compound & symmetry & case & method & result \\
\hline
FeZrBr$_6$ & C2/m & $\mathrm{S_{Br}}$ center (site 2 of 2), 1/24 substitution & rVV10 & net μ$_{spin}$ per cell 1 μ_B \\
Sc$_3$Te$_2$Se$_2$(110) surface & C2/m & 3.7 Å thick film & MACE-MPA-0 (machine-learned potential) & surface energy σ 0.5 J m-2 \\
Zr$_3$PdAu$_2$Zn$_3$ & P$\bar{6}$2m & $\mathrm{H_{i}}$ (q = 0) center, 27-atom host supercell & DFT (LDA) & near-Fermi-level density of states (DOS, window half-width ≈ 0.4 eV) 0.637 states/eV per atom \\
Ca2CoNi3As4 & C222 & Mn substituting for Ni (4-fold site), 1 in 9 & MACE-MPA-0 (machine-learned potential) & substitution energy E$_{sub}$ 0.2 eV \\